H_i in low-density a-InGaZnO4 (ρ = 4.75 g/cm³), charge +1, as a hydroxyl whose O is bonded to Ga at 1.81 Å, Zn at 1.98 Å, with the next O 2.38 Å from H; r2SCAN (remark: a learned potential made the glass; this method's wavenumbers just missed their lab check); harmonic O-H stretch wavenumber: 3731 cm-1; O-H bond length: 0.966 Å; Bader charge of H: 0.62 e